Simulation summary

## Mg2ZnO3 in Immm
HSEsol results
theoretical band gap: 4.86 eV

## Cs4AuI3 in Im-3m
HSE06 results
theoretical band gap: 3.55 eV

## Au4Sb4P8IF47 in P1
HSE06+D3 results
theoretical band gap: 4.82 eV

## ZnB4O7 in Cmcm
DD-r2SCANH with spin-orbit coupling results
theoretical band gap: 9.64 eV

## B15C24N13 in P-6
HSE06 results
theoretical band gap: 0.95 eV

## Sr12Mg2ZrAs8Te4 in P2
HSEsol results
theoretical band gap: 1.53 eV

## Cs3Rb2AgP2 in P63/mmc
HSE06 results
theoretical band gap: 0.78 eV

## NaTh2(AsO4)3 in Cc
HSE06 results
theoretical band gap: 6.03 eV

## Ta2O5 in P4/nmm
HSE06 results
theoretical band gap: 4.55 eV
expt.: Ta2O5 (phase not stated): band gap 4.0 eV (n-type)

## Sr2BeSiH2 in P63/mmc
HSE06 results
theoretical band gap: 0.00 eV

## CaTbAlTe4 in Pnma
r2SCAN+rVV10 results
remark: 4f levels left out
theoretical band gap: 1.64 eV

## Sr12Ga4Al10O32Te in I-4
r²SCAN results
theoretical band gap: 1.72 eV